Simulation summary

crystal & symmetry & system & functional & remark & result \\
\hline
SrSnO$_{3}$ & Cmcm & point defect Sn$_{\mathrm{i}}$ & r2SCAN with HSE06 band edges & further charges may be stable & (+4/+2) defect level above the top of the valence band 1.86 eV; (+4/+2) defect level below the bottom of the conduction band 2.27 eV; (+2/0) defect level above the top of the valence band 3.92 eV; (+2/0) defect level below the bottom of the conduction band 0.21 eV \\
Mg2SeS & R-3m & (10-11) surface, ending in half a plane of Se over Mg, from the bulk band edges & HSE & - & E$_{vac}$ − E$_{VBM}$ 6.2 eV \\
Mg$_{6}$ZrO$_{8}$ & Fm$\bar{3}$m & point defect Nb$_{\mathrm{Zr}}$ & HSE & The perfect crystal gains by a distortion that a defect or a carrier set off in another calculation, so it is probably unstable at 0 K, and these numbers are for the undistorted form & (+1/0) defect level above the top of the valence band 4.10 eV; (+1/0) defect level below the bottom of the conduction band 2.11 eV; (0/-1) defect level above the top of the valence band 5.29 eV; (0/-1) defect level below the bottom of the conduction band 0.93 eV; (-1/-2) defect level above the top of the valence band 6.19 eV; (-1/-2) defect level below the bottom of the conduction band 0.03 eV \\
MgSi$_{23}$ & Pm$\bar{3}$n & (100)-oriented surface, terminated by 6 Si (out of MgSi$_{6}$), with 2 Si beneath & r²SCAN & - & vacuum work function 4.9 eV \\
zinc-blende ZnS & - & Sn$_{\mathrm{i}}$ migration, doubly positive & CCSD(T) embedded in RPA+ & In r2SCAN a form with the displaced host atom further from the guest, or the host further rearranged, lies up to 0.2 eV below the lowest compact form; this method missed its lab check & ΔE$_{m}$ for three-dimensional migration 0.43 eV \\
β-Ga2O3 & C2/m & C on O's site next to Mg on Ga's site & r²SCAN & the host may rearrange around C_O–Mg_Ga(+3) & binding energy of the complex for C$_{\mathrm{O}}^{+4}$ + Mg$_{\mathrm{Ga}}^{-1}$ → (C$_{\mathrm{O}}$-Mg$_{\mathrm{Ga}}$)$^{+3}$ (energy released on pairing) 1.14 eV \\
CsNiCl3-type CsCdBr$_{3}$ & - & point defect Cs$_{\mathrm{Cd}}$ & r2SCAN+rVV10 with HSE06 band edges & further charges may be stable & no. of unpaired electrons for defect charge 0 1; no. of unpaired electrons for defect charge -1 0.00 \\
bixbyite In$_{2}$O$_{3}$ & - & point defect S$_{\mathrm{O}}$ & HSE & the host may rearrange around S_O(+6); S_O(+6) may not be converged & metastable (+6/+5) defect level above the top of the valence band 1.49 eV; metastable (+6/+5) defect level below the bottom of the conduction band 1.12 eV \\
PaTiCl6 & C2/m & - & r2SCAN+U+rVV10 & - & net magnetization 0.4 μB per atom \\
cubic antiperovskite Ca$_{3}$AsN & - & (210)-oriented surface, terminated by a half-occupied layer of CaAs, with Ca$_{2}$N beneath, from the bulk band edges & HSE & - & EA 1.5 eV \\
HoWB$_{4}$ & Pbam & (100)-oriented surface, terminated by B (out of HoWB), with B, HoW (out of HoWB) and B beneath & r²SCAN & - & specific surface energy 2.9 J/m2 \\
CaAl$_{2}$Se$_{2}$S$_{2}$ & Cccm & (011)-oriented surface, SeS-terminated, with Al beneath & r²SCAN & - & Δz of surface S (positive away from the slab center) 0.03 Å; Δz of surface Se (positive away from the slab center) 0.15 Å \\